Compound & Space group & System & Theory & Remark & Result \\
\hline
step in which adsorbed RhF6 and adsorbed AlI3 react to give adsorbed RhF5 and adsorbed AlFI3 on Al/Rh-terminated RhAl(110) & - & - & optB88-vdW//rev-vdW-DF2 & this method puts whole depositions too far uphill; an adsorbate has partly split & reaction energy for separately adsorbed reactants and products -4.52 eV \\
O-deficient, Sc-doped monoclinic Hf0.5Zr0.5O2 (P21/c), 6.25% of cation sites holding Sc and 1.56% of O sites empty for charge neutrality & - & clamped to the polar phase's (111) plane at -1% biaxial strain, in its own lowest orientation, one quasi-random Hf15Zr15Sc2O63 cell & DFT (r2SCAN) & not checked against measurements; the monoclinic phase is strongly distorted & shortest pseudocubic lattice parameter 5.070 Å; intermediate pseudo-cubic cell parameter 5.175 Å; largest pseudocubic lattice parameter 5.374 Å \\
H2 on Al-terminated RuAl(100) & - & - & optB88-vdW//rev-vdW-DF2 & the same calculation in rev-vdW-DF2 missed its lab check & chemisorption or physisorption energy (negative if bound) -0.06 eV \\
decomposition of surface-bound AlHI2 to surface-bound AlI2 and hydrogen adatom on Mo(110) & - & - & harmonic transition-state theory on optB88-vdW//rev-vdW-DF2 & the same calculation in rev-vdW-DF2 missed its lab check on barriers; no saddle, as the path falls straight to the products; a reactant or product has no intact minimum; further bonds break past the saddle & log10 of the probability of reaction per surface impingement from the gas at 300 °C 0.0 \\
CH4(ads) on (Al,Ni)-terminated NiAl(110) with CH3(ads) already present at 8.5 nm⁻² & - & 0.94 nm² cell & rev-vdW-DF2 & - & r(C–H) within the adsorbate 1.10 Å \\
Br + Pb system (two neutral atoms in free space) & - & lowest electronic state found, head-on collision, by centre-of-mass energy & scalar-relativistic PBE0 & not checked against measurements; lacks spin-orbit coupling, which matters here & classical turning point at 1 eV 1.982 Å; classical turning point at 3 eV 1.902 Å; classical turning point at 10 eV 1.732 Å; classical turning point at 30 eV 1.504 Å; classical turning point at 100 eV 1.215 Å \\
gaseous GeH2(NMe2)2 & - & name: bis(dimethylamino)germane & ωB97M-V without VV10//ωB97X-D3(BJ) & - & net dipole moment 0.10 D \\
wurtzite Al0.67Sc0.33N with Gd on 12.5% of the cation sites & - & stress-free, one quasi-random Al26Sc16Gd6N48 cell, uniform polarization reversal through the layered hexagonal structure & DFT (LDA) & not checked against measurements & ΔEsw (switching barrier) 73.5 meV per formula unit; relative energy of the reversed state (initial state = 0, dopants not redistributed) 10.3 meV per formula unit \\
pristine monoclinic ZrO2(-111) slab after adding 6.8 HBr per nm² as adsorbate & - & reaction HBr(g) → HBr(surface, split or whole), 1.33 nm² cell & RPA@PBEsol//r²SCAN+rVV10 & not checked against measurements; a rebuilt layer, which a real surface needn't reach & mean reaction energy between zero coverage and this coverage -1.28 eV \\
dissociative electron ionisation of an isolated SnH2(CO) molecule giving neutral SnH(CO), H⁺ and 2 outgoing electrons & - & - & PBE0-D3(BJ)//ωB97X-D3(BJ) & not checked against measurements & 0 K thermochemical threshold energy 16.01 eV \\
a-GaZnO (Ga:Zn = 5:1) & - & O atom (bonded to 2 Ga and 1 Zn; 3.57 Å from the defect) at an O vacancy holding two H (charge 0; as two H on metals; the missing O was bonded to 2 Ga and 2 Zn; nearest metals Zn at 1.8 Å, Ga at 2.0 Å, Ga at 2.1 Å, Zn at 2.3 Å and Ga at 3.3 Å) & LAK on r²SCAN geometries & such values missed their lab check; a learned potential made the glass & ¹⁷O C_Q 4.82 MHz \\
4H-SiC & P63mc & Er on C's site, on the 2a site with 4 Si neighbours at a mean 1.89 Å, with the pure elements as reservoirs & rev-vdW-DF2 with HSE06 band edges & not converged with the cell's size; the guest's 4f shell is frozen; not checked against measurements & defect formation enthalpy with the Fermi energy at midgap 9.05 eV; energetically most favorable charge state, Fermi level halfway between VBM and CBM 2 e \\
reaction Ru(dmpd)2(g) + 14 (CH3)2NNH2(g) → Ru(s) + 14 CH3NCH2(g) + 14 HCN(g) + 25 H2(g) & - & dmpd: 2,4-dimethylpentadienyl & ωB97M-V with measured sublimation enthalpies & this method missed its lab check & ΔHr at 298 K 19.78 eV \\
amorphous InGaZnO4 network & - & reaction In-O + H2O → In-OH + H-O of one molecule with one In-O bond, at one 2.1 Å bond picked for a low product, with the attacked In bonded to 5 O, and the leaving O to 2 In and 2 Zn at angles of 101°, 119° and 128° to the bond & PBE0-D3(BJ) on r²SCAN+rVV10 geometries & a learned potential made the glass & computed Γ-point band gap of the cell before the molecule is introduced 3.34 eV \\
gaseous SiH(OMe)3 & - & name: trimethoxysilane & ωB97X-D3(BJ) & - & silicon–hydrogen distance (centre to ligand) 1.479 Å; shortest central atom–ligand distance d(Si–O) 1.629 Å; maximum Si–O distance (central atom to ligand) 1.641 Å; minimum H-Si-O angle 106 degrees; largest hydrogen–silicon–oxygen bond angle 113 degrees; narrowest O–Si–O angle 106 degrees \\
transition state in the aqueous cleavage of the Si-O bond of Si(CH3)2F-OSiH3 (a cluster model of a low-k organosilicate) by HF with H3O⁺ & - & 3 further explicit waters, etchant at 1 mol/L, its parts already together, direct path with no adduct; at this point: Si-F forms, Si-O breaks and 3 H transfers & ωB97M-V/SMD//B3LYP-D4 & - & Si–O(leaving group) Wiberg bond index 0.56; intrinsic atomic orbital partial charge on the central silicon atom 1.72 e; IAO charge q(O) of the leaving atom -0.98 e; Wiberg index for the partially formed Si-F bond 0.24 \\